DFT results

Compound  Symmetry  System  Method  Remark  Result
orthorhombic InGaS3  No. 36  -  ensemble Monte Carlo (on r2SCAN's valleys corrected by HSE06)  -  electron ⟨v⟩ over the first 50 nm travelled at F = 100 kV/cm 1.42 10⁷ cm/s; electron drift velocity at 100 kV/cm 1.24 10⁷ cm/s
SrZn2O3  Cmc21  bands: hse06, direction: fastest, kelvin: 300, field: 100, length: 50  ensemble Monte Carlo (on r2SCAN's valleys corrected by HSE06)  -  electron ⟨v⟩ over the first 50 nm travelled at F = 100 kV/cm 0.93 10⁷ cm/s; electron drift mobility in the field direction from Monte Carlo simulation 160 cm2/V·s
monoclinic Cu2MgIn2S5  No. 8  -  ensemble Monte Carlo (on r2SCAN's valleys corrected by HSE06)  -  electron ⟨v⟩ over the first 50 nm travelled at F = 100 kV/cm 2.62 10⁷ cm/s; electron drift velocity at 100 kV/cm 1.18 10⁷ cm/s
tetragonal AgCuAl2S4  No. 121  -  ensemble Monte Carlo (on r2SCAN's valleys corrected by HSE06)  -  electron ⟨v⟩ over the first 50 nm travelled at F = 100 kV/cm 2.02 10⁷ cm/s; electron drift velocity at 100 kV/cm 1.70 10⁷ cm/s
tetragonal LiBS2  No. 122  bands: hse06, direction: fastest, kelvin: 300, field: 100, length: 50, alpha: 0.34  ensemble Monte Carlo (on r2SCAN's valleys corrected by HSE06, with an input set by hand)  with an input chosen by hand  electron ⟨v⟩ over the first 50 nm travelled at F = 100 kV/cm 1.40 10⁷ cm/s; electron drift mobility in the field direction from Monte Carlo simulation 370 cm2/V·s